Computed values

formula  space group  system  theory  min. optical phonon freq. at Γ (imag. as negative) [cm^-1]
ordered In0.2Ga0.8P0.4Sb0.6  R3m  1 GPa  DFT-r2SCAN  34.88
Al2Ta  P6222  10 GPa  DFT-PBEsol  -73.94